DFT results

CH3 adsorbed on Al-terminated RuAl(100) precovered with 1.9 chd per nm², 1.61 nm² cell, chd: 1,3-cyclohexadiene by rev-vdW-DF2 (remark: this method missed its lab check on clean surfaces; the clean surface's cell may differ in width) -> ΔΔE_ads vs. clean surface (positive = weaker binding) -0.03 eV
AlH3(N(CH3)3) adsorbed on Al/Ni-terminated NiAl(110) precovered with 3.0 (EtCp) per nm², periodic surface cell of 1.64 square nanometres by r2SCAN+rVV10//rev-vdW-DF2 (remark: the same calculation in rev-vdW-DF2 missed its lab check on clean surfaces; the clean surface's cell may differ in width) -> ΔΔE_ads vs. clean surface (positive = weaker binding) 0.91 eV
Si2Cl6 adsorbed on Ni/Si-terminated NiSi(111) precovered with 1.9 (EtCp) per nm², 1.54 nm² cell by rev-vdW-DF2 (remark: this method missed its lab check on clean surfaces; the clean surface's cell may differ in width) -> ΔΔE_ads vs. clean surface (positive = weaker binding) -0.06 eV
adsorbed Ru(CO)5 on Ru(0001) with preadsorbed CO at 7.5 per nm², periodic surface cell of 1.59 square nanometres by r2SCAN+rVV10//rev-vdW-DF2 (remark: the same calculation in rev-vdW-DF2 missed its lab check on clean surfaces; a ligand is bound by another atom than usual; an adsorbed state may be short-lived; it may split as it lands) -> ΔΔE_ads vs. clean surface (positive = weaker binding) 0.93 eV
adsorbed Al(CH3)2Cl on CoAl(110) (mixed Al/Co termination, CH2CHCH2 precoverage 3.3 nm⁻²), periodic surface cell of 0.91 square nanometres by optB88-vdW//rev-vdW-DF2 (remark: the same calculation in rev-vdW-DF2 missed its lab check on clean surfaces; an adsorbed state may be short-lived; it may split as it lands) -> ΔΔE_ads vs. clean surface (positive = weaker binding) 0.08 eV
(CH3)3CNH2 on Rh(111) with 1.3 hfac nm⁻² preadsorbed, 1.57 nm² cell, hfac: hexafluoroacetylacetonate by r2SCAN+rVV10//rev-vdW-DF2 (remark: the same calculation in rev-vdW-DF2 missed its lab check on clean surfaces; the slab's lower magnetic state isn't used; the clean surface's cell may differ in width) -> ΔΔE_ads vs. clean surface (positive = weaker binding) -0.45 eV
SiH2I2 coadsorbed with a pre-existing CH3 adlayer (10.3 per nm²) on Si-terminated C54-TiSi2(111), periodic surface cell of 1.36 square nanometres by rev-vdW-DF2 (remark: this method missed its lab check on clean surfaces; the surface itself rearranges; the layer rearranges into a lower form than its reference; a pose with a barely broken bond is lower; an adsorbed state may be short-lived; it may split as it lands; the layer has a lower arrangement that the search missed; may include a further rebuilding of the surface; it binds differently on the clean surface) -> ΔΔE_ads vs. clean surface (positive = weaker binding) 0.07 eV
adsorbed MoCl4 on Mo(110) with preadsorbed NH at 10.7 per nm², periodic surface cell of 1.12 square nanometres by r2SCAN+rVV10//rev-vdW-DF2 (remark: the same calculation in rev-vdW-DF2 missed its lab check on clean surfaces; an adsorbed state may be short-lived; it may split as it lands) -> ΔΔE_ads vs. clean surface (positive = weaker binding) 2.83 eV